Si replacing Al near the interface of an amorphous Al2O3 layer on amorphous SiO2 (4.9 Å from interface 2 in a-Al2O3, coordinated by 5 O) was studied in hybrid DFT (HSE06) (remark: one site in one model; the glass itself may hold the carrier; includes a wider rearrangement of the stack; involves a charge at which the stack's own anions bond to each other; this method missed its lab check), where its trap energy ET − EV for the +3/+1 transition, with respect to the a-Al2O3 valence band equals 0.25 eV, its trap level (+3/+1) below EC of a-Al2O3 equals 5.19 eV, its trap energy ET − EV for the +3/+1 transition, with respect to the a-SiO2 valence band equals 0.74 eV and its trap level (+3/+1) below EC of a-SiO2 equals 6.73 eV.